First-principles data

## HF adsorbed on Si(111), with one CH3 on each top Si atom, coverage 0.87 per nm², intact
CCSD(T)-corrected RPA+rSE//r2SCAN+rVV10 results
remark: not checked against measurements
adsorption energy (negative if bound): -0.10 eV

## adsorbed H2O on hydroxylated anatase-TiO2(001), 4.7 terminal OH/nm², molecular adsorption, coverage 0.78 nm⁻²
RPA+rSE@PBEsol//r2SCAN+rVV10 results
remark: not checked against measurements; the real surface's reconstruction is left out
adsorption energy (negative if bound): -0.67 eV

## Al(hfac)Cl2 adsorbed on Al-terminated θ-CuAl2(001), hfac: hexafluoroacetylacetonate
rev-vdW-DF2 results
remark: this method missed its lab check
adsorption energy (negative if bound): -2.61 eV
formation energy (against Al(s), HCl(g), H2O(g), CH4(g), HF(g) and H2(g)): 3.18 eV

## Si2Cl6 on a (2×1)-O overlayer at threefold hollows on Mo(110), θ_O = 1/2 ML, molecular adsorption, coverage 0.89 nm⁻²
rev-vdW-DF2 results
remark: not checked against measurements; at best metastable, as a reacted form is lower in r2SCAN+rVV10
adsorption energy (negative if bound): -0.63 eV

## HfCp2Cl2 adsorbed on dried amorphous SiO2, with strained, exposed Si and 1.4 free OH per nm², molecular adsorption, coverage 0.69 nm⁻²
RPBE-D3//r2SCAN+rVV10 results
remark: the same calculation in r2SCAN+rVV10 missed its lab check; one small patch, and a learned potential made the glass; the surface is metastable, as it has a lower form
adsorption energy (negative if bound): -0.80 eV

## SiH4 adsorbed on hydroxylated α-Al2O3(0001), with 15.3 bridging OH per nm², coverage 0.73 per nm², intact
HSE06-D3//r2SCAN+rVV10 results
remark: not checked against measurements
adsorption energy (negative if bound): -0.37 eV

## RhCp(CO)2 adsorbed on Rh(111) precovered with 1.9 (Cp) per nm², cell cross-section 1.57 nm^2
rev-vdW-DF2 results
remark: this method missed its lab check on clean surfaces
adsorption energy (negative if bound): -3.16 eV

## NH3 adsorbate on γ-phase TiAl(110) with Al termination
optB88-vdW//rev-vdW-DF2 results
remark: the same calculation in rev-vdW-DF2 missed its lab check
adsorption energy (negative if bound): -0.88 eV

## H2O2 adsorbate on the (010) face of fluorinated β-Ga2O3, 2.9 terminal F/nm² and 8.7 bridging F/nm², molecular adsorption, coverage 0.73 nm⁻²
RPBE-D3//r2SCAN+rVV10 results
remark: not checked against measurements; the surface is metastable, as it has a lower form; a bond of the surface opens
adsorption energy (negative if bound): -1.08 eV

## CF4 adsorbed on the clean NiAl(110) surface, molecular adsorption, coverage 1.08 nm⁻²
rev-vdW-DF2 results
remark: the same calculation in r2SCAN+rVV10 missed its lab check
adsorption energy (negative if bound): -0.14 eV

## BMe3 adsorbed on fluorinated monoclinic HfO2(-111), with 18.3 F per nm², molecular adsorption, coverage 0.76 nm⁻²
rev-vdW-DF2//r2SCAN+rVV10 results
remark: not checked against measurements; the surface is metastable, as it has a lower form
adsorption energy (negative if bound): -0.32 eV

## Ir(acac)(CO)2 adsorbed on Ir(111) precovered with 7.4 Si per nm², 1.61 nm² cell, acac: acetylacetonate
RPBE//rev-vdW-DF2 results
remark: the same calculation in rev-vdW-DF2 missed its lab check on clean surfaces
adsorption energy (negative if bound): -0.40 eV
change in adsorption energy from the clean surface (positive if weaker): 0.56 eV

## EtOH adsorbed on bare β-Si3N4(0001), molecular adsorption, coverage 0.67 nm⁻²
RPA+rSE@PBEsol//r2SCAN+rVV10 results
remark: not checked against measurements; the surface is metastable, as it has a lower form; at best metastable, as a reacted form is lower in r2SCAN+rVV10
adsorption energy (negative if bound): -0.39 eV

## Zn* on W(110)
r2SCAN+rVV10//rev-vdW-DF2 results
remark: the same calculation in rev-vdW-DF2 missed its lab check
adsorption energy (negative if bound): -1.99 eV
formation energy (against Zn(s)): -0.32 eV

## CH3CH2CH2N(CH3)CH3 adsorbed on Ni/Si-terminated NiSi(111)
r2SCAN+rVV10//rev-vdW-DF2 results
remark: the same calculation in rev-vdW-DF2 missed its lab check
adsorption energy (negative if bound): -1.65 eV
formation energy (against CH4(g), NH3(g) and H2(g)): 2.69 eV

## CF4 adsorbed on bare θ-TaN(0001), ending in Ta, coverage 1.12 per nm², intact
vdW-DF2 results
remark: the same calculation in r2SCAN+rVV10 missed its lab check; the surface is metastable, as it has a lower form
adsorption energy (negative if bound): -0.15 eV

## O3/β-Mo2N(001) adsorption system, bare surface, molecular adsorption, coverage 0.69 nm⁻²
vdW-DF2 results
remark: the same calculation in r2SCAN+rVV10 missed its lab check; the surface is metastable, as it has a lower form; at best metastable, as a reacted form is lower in r2SCAN+rVV10
adsorption energy (negative if bound): -4.91 eV

## Al(CH3)3 on mono-H-terminated Ge(100)-2×1 (one H per dimer atom), molecular adsorption, coverage 0.78 nm⁻²
rev-vdW-DF2//r2SCAN+rVV10 results
remark: not checked against measurements; counts from the monomer, though the vapour can be largely dimers
adsorption energy (negative if bound): -0.51 eV

## CH3NCH2 adsorbed on Hf/N-terminated HfN(100)
r2SCAN+rVV10//rev-vdW-DF2 results
remark: the same calculation in rev-vdW-DF2 missed its lab check; the program warned about an electronic state
adsorption energy (negative if bound): -2.43 eV
formation energy (against CH4(g), NH3(g) and H2(g)): 1.06 eV

## ClF3 adsorbed on hydroxylated rutile SnO2(110), with 4.7 terminal OH and 4.7 bridging OH per nm², molecular adsorption, coverage 0.78 nm⁻²
RPBE-D3//r2SCAN+rVV10 results
remark: not checked against measurements; depends on the slab's thickness; a bond of the surface opens
adsorption energy (negative if bound): -0.72 eV

## otherwise clean Ni(111) slab with adsorbed Hf(N(CH3)2)4, molecular adsorption, coverage 1.20 nm⁻²
rev-vdW-DF2 results
remark: the same calculation in r2SCAN+rVV10 missed its lab check
adsorption energy (negative if bound): -2.60 eV

## HF adsorbed on hydroxylated bixbyite In2O3(111), with 3.4 bridging OH per nm², coverage 0.56 per nm², intact
rev-vdW-DF2//r2SCAN+rVV10 results
remark: not checked against measurements; at best metastable, as a reacted form is lower in r2SCAN+rVV10
adsorption energy (negative if bound): -0.93 eV

## SiF2 adsorbed on Si-terminated PtSi(011) (axes b < a < c)
optB88-vdW//rev-vdW-DF2 results
remark: the same calculation in rev-vdW-DF2 missed its lab check
adsorption energy (negative if bound): -1.90 eV
formation energy (against HF(g), SiH4(g) and H2(g)): -3.09 eV

## Al(CH3)I2 adsorbed on Al/Sc-terminated Al3Sc(111)
optB88-vdW//rev-vdW-DF2 results
remark: the same calculation in rev-vdW-DF2 missed its lab check
adsorption energy (negative if bound): -2.23 eV
formation energy (against Al(s), CH4(g), HI(g) and H2(g)): -3.74 eV